Calculated properties

r2SCAN+rVV10//rev-vdW-DF2 gives the reaction Mo((CH3)3CN)2Cl2* → Mo((CH3)3CN)Cl2* + (CH3)3CN* on Mo(110) precovered with 11.4 O per nm² (surface cell area 1.75 nm²) (remark: the same calculation in rev-vdW-DF2 missed its lab check on clean surfaces' barriers; the layer rearranges into a higher form than its reference, and a lower one may exist; it may split as it lands; the layer has a lower arrangement that the search missed) an ETS − EIS, with the adsorbed reactant as initial state of 1.08 eV. RPBE//rev-vdW-DF2 gives the reaction H2O2* → 2 OH* on Rh(111) precovered with 2.5 Me-amd per nm² (1.57 nm² cell, Me-amd: N,N'-dimethylacetamidinate) an ETS − EIS, with the adsorbed reactant as initial state of 0.24 eV and a reverse activation energy relative to the separately adsorbed products of 2.56 eV. r2SCAN+rVV10//rev-vdW-DF2 predicts that the reaction Ir(C2H4)2(Cp)* → Ir(cyclo[CCHCHCHCH])(C2H4)2* + H* on Ir(111) precovered with 1.9 (Cp) per nm² (surface cell area 1.61 nm²) (remark: the same calculation in rev-vdW-DF2 missed its lab check on clean surfaces' barriers; the layer has a lower arrangement that the search missed; the barrier may be too high, as the path starts above the reactants' lowest state) has an ETS − EIS, with the adsorbed reactant as initial state of 0.36 eV. RPBE//rev-vdW-DF2 predicts that the reaction HCOOH* → COOH* + H* on Ru(10-15) precovered with 8.9 CO per nm² (1.35 nm² cell) (remark: the layer rearranges into a higher form than its reference, and a lower one may exist; the barrier may be too high, as the path starts above the reactants' lowest state; the search may have missed a lower arrangement of the layer; the reactant is unbound in this method, so this means little) has an ETS − EIS, with the adsorbed reactant as initial state of 0.62 eV.